DFT results

rev-vdW-DF2 gives RhF4 adsorbed on Rh(111) a shortest bond from adsorbate Rh to surface Rh of 2.36 Å, a shortest bond from adsorbate F to surface Rh of 2.22 Å and a Rh-F bond length within the adsorbate of 2.01 Å.